Computed values

PBEsol+DMFT run on tantalum titanium selenide TaTi2Se6 (space group C2/m) finished: largest lasting moment of a d shell in the paramagnet = 0.120 μB, largest instantaneous moment of a d shell = 1.495 μB, mass enhancement of the quasiparticles = 1.092
PBEsol+DMFT run on NbMnPd6 intermetallic (space group P4/mmm), under 10 GPa pressure finished: largest lasting moment of a d shell in the paramagnet = 4.109 μB, largest instantaneous moment of a d shell = 4.185 μB